compound, space group, case, method, remark, ΔE_f [eV]
WMo3SeTe7, P3m1, "neutral Te vacancy (site 1 of 7), 36-atom cell, from the pure elements", optB86b-vdW, doubtful: it includes the strain energy of another functional's geometry, 2.31
rhombohedral C4 Hf5 N1, R-3m, "neutral O interstitial, 30-atom supercell, elemental reference states", MACE-MPA-0 (machine-learned potential), -, 0.44